Crystal & Space group & Case & Method & Remark & Result \\
\hline
LiRhSe2 & P-3m1 & - & DFT (PBEsol) & - & median optical excitation energy 1.753 eV \\
Ru$_2$Pt$_3$ & R-3m & - & MACE-MPA-0 (machine-learned potential) & - & cell volume per atom 15.0 Å3/atom \\
TiPdTe$_4$ & P-3m1 & $\mathrm{Co_{Pd}}$ center, sublattice concentration 1/4 & PET-OMat-S (machine-learned potential) & doubtful: it includes the strain energy of another functional's geometry & energy of substitution 0.09 eV \\
BeZn$_3$SeTe$_3$ & Cm & neutral $\mathrm{Se_{Te}}$ center (next to 4 Zn), 32-atom simulation cell, with respect to the elemental phases & r2SCAN+D4 & - & defect formation enthalpy ΔH$_f$ -0.65 eV \\
Mo3Al2C & P4132 & (001) surface, 6.8 Å film & DFT (PBEsol) & - & surface energy γ 2.66 J/m² \\
IrB(100) surface & P4/nmm & 4.3 Å thick & hybrid DFT (HSE06) & doubtful & electronic density of states near the Fermi level (within about 0.2 eV) 0.397 states/eV per atom \\
Fr$_4$OCl$_2$(100) surface & I4/mmm & 14.5 Å thick & DFT (PBEsol) & - & surface energy γ 0.08 J/m² \\
VCr$_3$Fe$_{10}$ & Amm2 & - & MACE-MPA-0 (machine-learned potential) & - & K$_0$ 167 GPa \\
Sn5S6Se4 & P3m1 & neutral Sn vacancy (site 2 of 5), 45-atom cell, from the pure elements & SOGGA & doubtful: it includes the strain energy of another functional's geometry & defect formation enthalpy ΔH$_f$ 2.90 eV \\
Ga$_3$AlAsSb$_3$ & Pmm2 & - & hybrid DFT (HSE06) & - & calculated widest band gap in the vicinity of the Fermi level 0.832 eV; calculated ε(lowest unoccupied) − ε(highest occupied) 0.832 eV \\
Y$_2$PTe(11-20) surface & P6$_3$/mmc & 6.1 Å thick & DFT (r2SCAN) & - & electronic density of states near the Fermi level (within about 0.2 eV) 0.573 states/eV per atom \\
Tl$_2$PbHfS$_4$ & C2/c & neutral $\mathrm{S_{i}}$ center, 32-atom simulation cell, with respect to the elemental phases & MACE-MPA-0 (machine-learned potential) & - & defect formation enthalpy ΔH$_f$ 0.91 eV \\